- β-silicon carbide, point defect Be<sub>Si</sub>, lowest-energy structure taken separately for each charge: DFT-HSE06 (remark: not checked against measurements) lowest principal elastic dipole moment at charge -1 and E<sub>F</sub> = E<sub>v</sub> (positive sign: defect expands the lattice) -1.1 eV, intermediate principal value of the elastic dipole tensor (positive = expansive) for charge state -1, Fermi level at the VBM 0.7 eV, largest principal elastic dipole component, q = -1, Fermi level referenced to and set at the VBM (positive sign for lattice dilation) 0.7 eV
- wurtzite gallium nitride [#186], point defect W<sub>i</sub>, at the global minimum of its migration energy profile: DFT-PBEsol (remark: a rival form or path lies close; the supercell may bias an open shell's anisotropy; not checked against measurements) lowest principal elastic dipole moment at charge +2 and E<sub>F</sub> = E<sub>v</sub> (positive sign: defect expands the lattice) 21.2 eV, intermediate principal value of the elastic dipole tensor (positive = expansive) for charge state +2, Fermi level at the VBM 25.4 eV, largest principal elastic dipole component, q = +2, Fermi level referenced to and set at the VBM (positive sign for lattice dilation) 35.8 eV
- m-zirconia, point defect Pd<sub>i</sub>, at the global minimum of its migration energy profile: DFT-HSE06 (remark: not checked against measurements) lowest eigenvalue of the elastic dipole tensor in charge state 0 (positive for lattice expansion) 7.6 eV, intermediate eigenvalue of the elastic dipole tensor in charge state 0 (positive for lattice expansion) 11.4 eV, largest principal value of the elastic dipole tensor in charge state 0 (positive for lattice expansion) 16.6 eV
- HfO2 [Pca21], Al on Hf's site next to interstitial H, in its lowest form at each charge: DD-r2SCAN (remark: not checked against measurements) lowest principal elastic dipole moment at charge -2 and E<sub>F</sub> = E<sub>v</sub> (positive sign: defect expands the lattice) -4.6 eV, intermediate principal value of the elastic dipole tensor (positive = expansive) for charge state -2, Fermi level at the VBM -1.0 eV, largest principal elastic dipole component, q = -2, Fermi level referenced to and set at the VBM (positive sign for lattice dilation) 12.1 eV
- diamond cubic silicon [#227], point defect Au<sub>Si</sub>, lowest-energy structure taken separately for each charge: DFT-r2SCAN (remark: the spin is unsure) lowest eigenvalue of the elastic dipole tensor in charge state 0 (positive for lattice expansion) -5.3 eV, intermediate eigenvalue of the elastic dipole tensor in charge state 0 (positive for lattice expansion) 0.7 eV, largest principal value of the elastic dipole tensor in charge state 0 (positive for lattice expansion) 8.9 eV
- carbon (C) [#227], C<sub>i</sub>–C<sub>i</sub>, lowest-energy structure taken separately for each charge: DFT-r2SCAN lowest principal elastic dipole moment at charge +1 and E<sub>F</sub> = E<sub>v</sub> (positive sign: defect expands the lattice) 18.7 eV, intermediate principal value of the elastic dipole tensor (positive = expansive) for charge state +1, Fermi level at the VBM 22.7 eV, largest principal elastic dipole component, q = +1, Fermi level referenced to and set at the VBM (positive sign for lattice dilation) 121.5 eV
- alpha-quartz SiO2 [P3221], B on Si's site next to C on O's site, in its lowest form at each charge: DD-r2SCAN (remark: the supercell may bias an open shell's anisotropy; not checked against measurements) lowest principal elastic dipole moment at charge -1 and E<sub>F</sub> = E<sub>v</sub> (positive sign: defect expands the lattice) -3.0 eV, intermediate principal value of the elastic dipole tensor (positive = expansive) for charge state -1, Fermi level at the VBM -1.8 eV, largest principal elastic dipole component, q = -1, Fermi level referenced to and set at the VBM (positive sign for lattice dilation) 3.5 eV
- rutile germanium dioxide [#136], point defect Mo<sub>Ge</sub>, lowest-energy structure taken separately for each charge: DFT-HSE06 (remark: the supercell may bias an open shell's anisotropy; not checked against measurements) lowest principal elastic dipole moment at charge +1 and E<sub>F</sub> = E<sub>v</sub> (positive sign: defect expands the lattice) 6.6 eV, intermediate principal value of the elastic dipole tensor (positive = expansive) for charge state +1, Fermi level at the VBM 6.8 eV, largest principal elastic dipole component, q = +1, Fermi level referenced to and set at the VBM (positive sign for lattice dilation) 13.9 eV
- wurtzite aluminum nitride [#186], Si<sub>Al</sub>–C<sub>N</sub>, lowest-energy structure taken separately for each charge: DD-r2SCAN (remark: not checked against measurements) lowest eigenvalue of the elastic dipole tensor in charge state 0 (positive for lattice expansion) -0.3 eV, intermediate eigenvalue of the elastic dipole tensor in charge state 0 (positive for lattice expansion) 0.1 eV, largest principal value of the elastic dipole tensor in charge state 0 (positive for lattice expansion) 1.0 eV
- α-alumina, O<sub>i</sub>–H<sub>i</sub>, lowest-energy structure taken separately for each charge: DFT-r2SCAN (remark: not checked against measurements) lowest principal elastic dipole moment at charge -1 and E<sub>F</sub> = E<sub>v</sub> (positive sign: defect expands the lattice) 10.7 eV, intermediate principal value of the elastic dipole tensor (positive = expansive) for charge state -1, Fermi level at the VBM 17.7 eV, largest principal elastic dipole component, q = -1, Fermi level referenced to and set at the VBM (positive sign for lattice dilation) 33.4 eV
- ordered Hf<sub>0.5</sub>Zr<sub>0.5</sub>O<sub>2</sub> [#7], O<sub>i</sub>–Si<sub>Hf</sub>, ordered alloy, lowest-energy configuration for each charge state: DD-r2SCAN (remark: not checked against measurements) lowest principal elastic dipole moment at charge -2 and E<sub>F</sub> = E<sub>v</sub> (positive sign: defect expands the lattice) -1.4 eV, intermediate principal value of the elastic dipole tensor (positive = expansive) for charge state -2, Fermi level at the VBM 5.2 eV, largest principal elastic dipole component, q = -2, Fermi level referenced to and set at the VBM (positive sign for lattice dilation) 26.7 eV
- disilicon dinitride oxide (Si<sub>2</sub>N<sub>2</sub>O) [#36], point defect Sb<sub>Si</sub>, lowest-energy structure taken separately for each charge: DFT-HSE06 (remark: not checked against measurements) lowest principal elastic dipole moment at charge +1 and E<sub>F</sub> = E<sub>v</sub> (positive sign: defect expands the lattice) 4.8 eV, intermediate principal value of the elastic dipole tensor (positive = expansive) for charge state +1, Fermi level at the VBM 6.3 eV, largest principal elastic dipole component, q = +1, Fermi level referenced to and set at the VBM (positive sign for lattice dilation) 7.9 eV
- IGZO (InGaZnO<sub>4</sub>) [#10], Zn<sub>Ga</sub>–Zn<sub>Ga</sub>, cation-ordered cell, minimum-energy defect configuration for every charge state: HSEsol (remark: the supercell may bias an open shell's anisotropy; not checked against measurements) lowest principal elastic dipole moment at charge +1 and E<sub>F</sub> = E<sub>v</sub> (positive sign: defect expands the lattice) 3.6 eV, intermediate principal value of the elastic dipole tensor (positive = expansive) for charge state +1, Fermi level at the VBM 6.7 eV, largest principal elastic dipole component, q = +1, Fermi level referenced to and set at the VBM (positive sign for lattice dilation) 7.2 eV
- Rh [Fm-3m], Pd on Rh's site next to a vacancy of Rh, in the lowest form on its migration path: DFT-PBEsol (remark: a rival form or path lies close; this method missed its lab check) minimum principal component of the elastic dipole tensor (positive = expansive) -7.1 eV, second-largest principal component of the elastic dipole tensor (positive if the defect expands the lattice) -7.1 eV, highest principal component of the elastic dipole tensor, P<sub>max</sub> (positive for expansion of the host) -6.6 eV
- beta-gallium oxide [#12], point defect W<sub>Ga</sub>, lowest-energy structure taken separately for each charge: DFT-r2SCAN (remark: the supercell may bias an open shell's anisotropy; not checked against measurements) lowest principal elastic dipole moment at charge +2 and E<sub>F</sub> = E<sub>v</sub> (positive sign: defect expands the lattice) 2.5 eV, intermediate principal value of the elastic dipole tensor (positive = expansive) for charge state +2, Fermi level at the VBM 6.6 eV, largest principal elastic dipole component, q = +2, Fermi level referenced to and set at the VBM (positive sign for lattice dilation) 8.7 eV
- hexagonal lanthanum oxide, point defect Ru<sub>i</sub>, at the global minimum of its migration energy profile: DFT-HSE06 (remark: the supercell may bias an open shell's anisotropy; not checked against measurements) lowest principal elastic dipole moment at charge +1 and E<sub>F</sub> = E<sub>v</sub> (positive sign: defect expands the lattice) -0.6 eV, intermediate principal value of the elastic dipole tensor (positive = expansive) for charge state +1, Fermi level at the VBM 5.6 eV, largest principal elastic dipole component, q = +1, Fermi level referenced to and set at the VBM (positive sign for lattice dilation) 12.3 eV